Computed values

| compound | space group | case | method | remark | surface energy [J/m²] |
|---|---|---|---|---|---|
| Ti5P3 | Pnma | (010) surface | r2SCAN | - | 1.7 |
| CdAg<sub>2</sub>GeTe<sub>2</sub>Se<sub>2</sub>(11-1) slab | C2 | - | r2SCAN | may be polar | 0.3 |